Simulation summary

When the (010) facet of TiZrTe3 (P2_1/m, No. 11) (7.6 Å film) is calculated with DFT (r2SCAN), the surface energy is 0.64 J/m2.